Task: estimate the r2SCAN+rVV10 result for FrLiS [P4/nmm].
Answer: energy above the convex hull 0.0 meV per atom, mass density 5.41 g/cc and DFT+SOC formation energy -1.371 eV/atom

Task: estimate the r2SCAN+rVV10 result for orthorhombic InLiTe₂ [Pna2₁].
Answer: energy above the convex hull 0.0 meV per atom, atomization energy per atom 3.06 eV/atom, mass density 4.77 g/cc and DFT+SOC formation energy -0.738 eV/atom
As measured, InLiTe2 (tetragonal, I-42d) has a density of 4.87 g/cm³.